Computed values

## yttrium aluminum oxide Y3AlO6 (space group No. 36), at 9 gigapascals
r²SCAN results
enthalpy relative to the R3 structure: -101.8 meV/atom